ScZnAlO4 (space group No. 160), -3% biaxial strain parallel to (0001) by HSE06+D3(BJ)-ATM => computed minimum direct band gap 5.089 eV
HfTiS4 (space group P-3m1), +1.2% uniaxial strain along [0001] by optB88-vdW => effective mass of electrons 0.78 m0
CdZn2S2Se (space group No. 156) by HSE06@PBE => computed band gap 1.63 eV
MgCu2 (space group Fd-3m) by revPBE => near-Fermi-level density of states (DOS, window half-width ≈ 0.2 eV) 0.412 states/eV per atom
ordered Sn0.5Ge0.5 (space group No. 186), +2.4% biaxial strain parallel to (11-20) by DFT (PBE) (remark: without LO-TO splitting) => ω_max(Γ) 216 1/cm
Ge3Si (space group P63mc), -0.8% biaxial strain in the (0001) plane by MACE-MPA-0 (machine-learned potential) (remark: without LO-TO splitting) => ω_max(Γ) 347 1/cm
fcc nickel, face-centered cubic starting structure by DFT (PBE) => near-Fermi-level density of states (DOS, window half-width ≈ 0.2 eV) 1.694 states/eV per atom, mean Fermi speed 2.796 10⁵ m/s, spin polarization near the Fermi level -79.91 %, Voigt–Reuss–Hill shear modulus 94.54 GPa, modulus of elasticity (Hill average) 244.3 GPa, second-order elastic constant C11 274.9 GPa; vs measured: shear modulus 76 GPa (typical value), Young's modulus 210 GPa (approximate), C11 246.5 GPa (cubic, single crystal, 298 K)
LaLi (space group No. 221) by DFT (LDA) => near-Fermi-level density of states (DOS, window half-width ≈ 0.2 eV) 1.469 states/eV per atom, mean Fermi speed 3.928 10⁵ m/s
AuAlSb4O12 (space group No. 10), +1.6% biaxial strain parallel to (010) by DFT (PBE) => volume per atom 12.7 Å³ per atom
CoSe (cobalt monoselenide) (space group No. 194), in the unit cell of TiSe by revPBE => near-Fermi-level density of states (DOS, window half-width ≈ 0.2 eV) 2.014 states/eV per atom, mean Fermi speed 1.501 10⁵ m/s, spin polarization near the Fermi level -42.97 %, largest local magnetic moment (spin contribution) 1.449 μ_B
CuZr (space group No. 8) by DFT (PBEsol) => formation energy per atom -0.14 eV/atom
ordered Cd0.5Zn0.5S (space group No. 156), +3% biaxial strain parallel to (0001) by HSE06@PBE => computed minimum direct band gap 2.207 eV